{"formula": "Al₇Ta₄Ti₂", "sg": "R3̄m", "xc": "r2SCAN, from the Fermi surface", "⟨ħω_p⟩ [eV]": 2.95}
{"formula": "Al₃IrZr₂", "sg": "P6₃/mmc", "case": "(101̄0) slab", "xc": "r2SCAN", "surface formation energy [J m-2]": 1.69}
{"formula": "U₂CaSrO₈", "sg": "R3̄m", "xc": "r2SCAN", "net magnetization [μ_B/atom]": 0.00}
{"formula": "BiHf₂", "sg": "I4/mmm", "xc": "r2SCAN", "formation energy per atom [eV per atom]": -0.14}
{"formula": "SiSe2", "sg": "Ibam", "case": "N on Se's site", "xc": "r2SCAN+rVV10, against HSE06's band edges", "acceptor level position above E_v [eV]": 1.05, "deepest defect energy level (above the VBM or below the CBM, whichever is closer) [eV]": 1.05}
{"formula": "Cu₂₃Lu₂₄SbO₇₂", "sg": "P1̄", "xc": "r2SCAN+U", "formation energy per atom [eV per atom]": -2.29}
{"formula": "Y2W2O7", "sg": "Cm", "xc": "r2SCAN+rVV10", "ρ [g/cm^3]": 8.32, "energy above the lowest-energy combination of other phases [meV atom⁻¹]": 171, "crystal binding energy relative to isolated atoms [eV per atom]": 7.01}
{"formula": "inverse spinel SnZn₂O₄", "sg": "Imma", "case": "(101) slab", "xc": "r2SCAN+rVV10", "surface formation energy [J m-2]": 1.39}
{"formula": "Ta₃AsTe₃", "sg": "P6₃/m", "xc": "PBEsol", "shear modulus G [GPa]": 56, "Young modulus [GPa]": 138}
{"formula": "Au₃F₈", "sg": "P2₁/c", "case": "(100) slab", "xc": "r2SCAN+rVV10", "surface formation energy [J m-2]": 0.24}
{"formula": "La₁₅Ba₈SbO₃₂", "sg": "R3̄m", "case": "(022̄1) slab", "xc": "r2SCAN", "surface formation energy [J m-2]": 0.91}
{"formula": "AlCd₂SbSe₂", "sg": "P3m1", "xc": "r2SCAN+rVV10", "shear modulus G [GPa]": 20, "Young modulus [GPa]": 53}
{"formula": "Os₅TaHf₄", "sg": "P4/mmm", "case": "(215) slab", "xc": "r2SCAN", "surface formation energy [J m-2]": 2.88}
{"formula": "Co₂CuLi₂O₆", "sg": "C2/m", "xc": "r2SCAN", "remark": "the magnetic order is undecided", "net magnetization [μ_B/atom]": 0.00}
{"formula": "AgCuZnSnTe4", "sg": "I-4", "xc": "r2SCAN+rVV10", "shear modulus G [GPa]": 19, "Young modulus [GPa]": 50}
{"formula": "BaMg₂P₂O₈", "sg": "P3̄", "xc": "r2SCAN", "bulk elastic modulus [GPa]": 74}
{"formula": "UBa₃S₇", "sg": "Imm2", "xc": "r2SCAN", "ρ [g/cm^3]": 4.72, "energy above the lowest-energy combination of other phases [meV atom⁻¹]": 9, "crystal binding energy relative to isolated atoms [eV per atom]": 4.82}
{"formula": "Nb5Ga3", "sg": "I4/mcm", "case": "(211) surface", "xc": "r2SCAN", "surface formation energy [J m-2]": 2.39}
{"formula": "delafossite InCuO₂", "sg": "R3̄m", "xc": "r2SCAN", "formation energy E_f of the most favorable swap defect between two different elements [eV]": 2.40}
{"formula": "Y₅GeTe₄", "sg": "I4/m", "xc": "r2SCAN+rVV10", "formation energy per atom [eV per atom]": -1.54}
{"formula": "MoAg₂O₄", "sg": "P1̄", "xc": "DD-r2SCANH with spin-orbit coupling", "offset of the lowest direct gap above the band gap computed with DD-r²SCANH [eV]": 0.05}
{"formula": "ScNbNi2Sn2", "sg": "R3m", "xc": "r2SCAN", "ρ [g/cm^3]": 7.48, "energy above the lowest-energy combination of other phases [meV atom⁻¹]": -105, "crystal binding energy relative to isolated atoms [eV per atom]": 4.96}
{"formula": "Nb₃Ge₂", "sg": "P4/mbm", "case": "interstitial phosphorus atom", "xc": "r2SCAN", "binding energy for single-P insertion [eV]": -0.69, "volume change on inserting one P atom [Å³]": 14.6, "change in the cell's net magnetic moment due to a single phosphorus interstitial [μ_B]": 0.00}
{"formula": "Y₂SrO₄", "sg": "Pnma", "xc": "derived from a search for surface states (r2SCAN)", "semi-local surface gap normalised to the bulk value, E_g,surf/E_g,bulk [%]": 84}